DFT results

WSSe in R3m, sheet, 4 layers by PBE+D3(BJ) (remark: doubtful) => work function 3.3 eV
FeNaO2 (11-20) surface in R-3m, thickness t = 7.1 Å by r²SCAN (remark: doubtful) => work function 3.3 eV
CoNiGeSi in P21, (001) surface, 9.1 Å film by GGA-PBEsol => work function 4.5 eV
PdTa2Se5, neutral Pd vacancy in a sheet, 32-atom cell by GGA-PBE => work function 5.1 eV